When the gas-phase dissociative electron attachment e⁻ + AcOEt → CH3CHOC(O)CH3⁻ + H (parent molecule: ethyl acetate) is calculated with r²SCAN-D4//ωB97X-D3(BJ) (remark: not checked against measurements), the thermochemical threshold energy at 0 K is 3.65 eV.
When the gas-phase dissociative ionization e⁻ + AsH(NH2) → As(NH2) + H⁺ + 2 e⁻ is calculated with ωB97M-V//ωB97X-D3(BJ) (remark: not checked against measurements; a ground state's spin is unsure), the thermochemical threshold energy at 0 K is 16.35 eV.
When the gas-phase DEA reaction SbCl5 + e⁻ → SbCl4 + Cl⁻ is calculated with ωB97M-V//ωB97X-D3(BJ) (remark: not checked against measurements), the thermochemical threshold energy at 0 K is -1.18 eV.
When the gas-phase dissociative electron attachment e⁻ + AlH2Me → AlH2 + CH3⁻ is calculated with CCSD(T)//ωB97X-D3(BJ) (remark: not checked against measurements), the thermochemical threshold energy at 0 K is 3.44 eV.
When the gas-phase dissociative ionization e⁻ + TaO(OH)3 → Ta(OH)3⁺ + O + 2 e⁻ is calculated with PBE0-D3(BJ)//ωB97X-D3(BJ) (remark: not checked against measurements), the thermochemical threshold energy at 0 K is 14.19 eV.
When the gas-phase dissociative ionization e⁻ + Hf(SMe)4 → Hf(SMe)3⁺ (rearranged) + SMe + 2 e⁻ is calculated with PBE0-D3(BJ)//ωB97X-D3(BJ) (remark: not checked against measurements), the thermochemical threshold energy at 0 K is 10.13 eV.
When the gas-phase dissociative ionization e⁻ + HfOBr → HfO + Br⁺ + 2 e⁻ is calculated with PBE0-D3(BJ)//ωB97X-D3(BJ) (remark: not checked against measurements), the thermochemical threshold energy at 0 K is 15.52 eV.
When the dissociative attachment of a free electron to Hf(O)H2 (gas phase, products Hf(O)H⁻ and H) is calculated with B2GP-PLYP-D3(BJ)//ωB97X-D3(BJ) (remark: not checked against measurements), the thermochemical threshold energy at 0 K is 1.49 eV.
We ran r²SCAN-D4//ωB97X-D3(BJ) on the electron-impact fragmentation of CHI3 gas into the cation CHI2⁺ and the atomic anion I⁻ (remark: not checked against measurements) and found that its thermochemical threshold energy at 0 K is 6.49 eV.
We ran ωB97M-V//ωB97X-D3(BJ) on the gas-phase dissociative ionization e⁻ + EtC≡CEt → CH3CH2CC⁺ (rearranged) + C2H5 + 2 e⁻ (parent molecule: 3-hexyne) and found that its thermochemical threshold energy at 0 K is 12.93 eV.
When the gas-phase DEA reaction e⁻ + RhH → Rh⁻ + H is calculated with PBE0-D3(BJ)//ωB97X-D3(BJ) (remark: not checked against measurements; an atom's spin-orbit lowering may be too small), the thermochemical threshold energy at 0 K is 1.89 eV.
When the gas-phase electron-impact dissociative ionization e + FeCl(CO)4 → FeCl(CO)3⁺ + CO + 2e is calculated with B2GP-PLYP-D3(BJ)//ωB97X-D3(BJ) (remark: not checked against measurements), the thermochemical threshold energy at 0 K is 9.54 eV.
When the gas-phase DEA reaction MoSF3 + e⁻ → MoF3 + S⁻ is calculated with ωB97M-V//ωB97X-D3(BJ) (remark: not checked against measurements), the thermochemical threshold energy at 0 K is 1.50 eV.
We ran r²SCAN-D4//ωB97X-D3(BJ) on the gas-phase dissociative electron attachment e⁻ + BCl2(NH2) → BCl(NH2)⁻ + Cl (remark: not checked against measurements) and found that its thermochemical threshold energy at 0 K is 4.59 eV.
We ran r²SCAN-D4//ωB97X-D3(BJ) on the electron-impact fragmentation of HfF4(OH2) gas into the cation HfF3(OH2)⁺ and the atomic anion F⁻ (remark: not checked against measurements) and found that its thermochemical threshold energy at 0 K is 9.86 eV.
When the gas-phase dissociative ionization e⁻ + TaCl(OEt) → TaCl + OEt⁺ (rearranged) + 2 e⁻ is calculated with PBE0-D3(BJ)//ωB97X-D3(BJ) (remark: not checked against measurements; a ground state's spin is unsure), the thermochemical threshold energy at 0 K is 11.76 eV.
When the gas-phase dissociative ionization e⁻ + GeMe3(StBu) → GeMe3 + StBu⁺ (rearranged) + 2 e⁻ is calculated with ωB97M-V//ωB97X-D3(BJ) (remark: not checked against measurements), the thermochemical threshold energy at 0 K is 9.70 eV.
We ran r²SCAN-D4//ωB97X-D3(BJ) on the gas-phase dissociative electron attachment e⁻ + Y(EtCp)3 → Y(EtCp)2⁻ + EtCp (remark: not checked against measurements) and found that its thermochemical threshold energy at 0 K is 3.36 eV.
When the gas-phase dissociative ionization e⁻ + GaMe2(NC4H8) → GaMe(NC4H8)⁺ + CH3 + 2 e⁻ (ligand: pyrrolidino) is calculated with B2GP-PLYP-D3(BJ)//ωB97X-D3(BJ) (remark: not checked against measurements), the thermochemical threshold energy at 0 K is 9.12 eV.
We ran r²SCAN-D4//ωB97X-D3(BJ) on the gas-phase dissociative ionization e⁻ + GaMe2(OiPr) → GaMe2 + OiPr⁺ (rearranged) + 2 e⁻ (remark: not checked against measurements) and found that its thermochemical threshold energy at 0 K is 9.62 eV.
When the electron-induced dipolar dissociation of gaseous Sn(OH)3 into Sn(OH)2⁺ and OH⁻ is calculated with r²SCAN-D4//ωB97X-D3(BJ) (remark: not checked against measurements), the thermochemical threshold energy at 0 K is 9.53 eV.
When the gas-phase dissociative ionization e⁻ + Rh(iPr-amd)(CO) → Rh(CO)⁺ + iPr-amd + 2 e⁻ (iPr-amd: N,N'-diisopropylacetamidinato) is calculated with r²SCAN-D4//ωB97X-D3(BJ) (remark: not checked against measurements), the thermochemical threshold energy at 0 K is 11.32 eV.
When the gas-phase ion-pair formation e⁻ + PH(NHMe)2 → P(NHMe)2⁺ + H⁻ + e⁻ is calculated with PBE0-D3(BJ)//ωB97X-D3(BJ) (remark: not checked against measurements), the thermochemical threshold energy at 0 K is 8.19 eV.
We ran ωB97M-V//ωB97X-D3(BJ) on the gas-phase ion-pair formation e⁻ + Ru(dmbd)(CO) → Ru(CO)⁻ + dmbd⁺ + e⁻ (dmbd: 2,3-dimethylbutadiene) (remark: not checked against measurements) and found that its thermochemical threshold energy at 0 K is 9.98 eV.
We ran PBE0-D3(BJ)//ωB97X-D3(BJ) on the gas-phase dissociative electron attachment e⁻ + InMe2(NEt2) → InMe2 + NEt2⁻ (remark: not checked against measurements) and found that its thermochemical threshold energy at 0 K is 1.92 eV.
We ran r²SCAN-D4//ωB97X-D3(BJ) on the gas-phase dissociative ionization e⁻ + Mg(NH2)(NEtMe) → Mg(NEtMe)⁺ (rearranged) + NH2 + 2 e⁻ (remark: not checked against measurements) and found that its thermochemical threshold energy at 0 K is 10.03 eV.
We ran r²SCAN-D4//ωB97X-D3(BJ) on the gas-phase dissociative electron attachment e⁻ + SiF(OSiH3) → SiF + SiH3O⁻ (remark: not checked against measurements) and found that its thermochemical threshold energy at 0 K is 2.37 eV.
When the gas-phase dissociative ionization e⁻ + ScCp → Sc + Cp⁺ + 2 e⁻ is calculated with CCSD(T)//ωB97X-D3(BJ) (remark: not checked against measurements), the thermochemical threshold energy at 0 K is 12.00 eV.
We ran PBE0-D3(BJ)//ωB97X-D3(BJ) on the gas-phase dissociative ionization e⁻ + Al(OMe)3 → Al(OMe)2⁺ + OCH3 + 2 e⁻ (remark: not checked against measurements) and found that its thermochemical threshold energy at 0 K is 11.54 eV.
When the gas-phase ion-pair formation e⁻ + AlHMe → AlH⁺ + CH3⁻ + e⁻ is calculated with r²SCAN-D4//ωB97X-D3(BJ) (remark: not checked against measurements), the thermochemical threshold energy at 0 K is 10.24 eV.
We ran PBE0-D3(BJ)//ωB97X-D3(BJ) on the gas-phase dissociative ionization e⁻ + SnCl4(OMe2) → SnCl4 + Me2O⁺ + 2 e⁻ (remark: not checked against measurements) and found that its thermochemical threshold energy at 0 K is 9.92 eV.
We ran PBE0-D3(BJ)//ωB97X-D3(BJ) on the gas-phase dissociative ionization e⁻ + InMe(OH2) → InMe⁺ + H2O + 2 e⁻ (remark: not checked against measurements) and found that its thermochemical threshold energy at 0 K is 7.51 eV.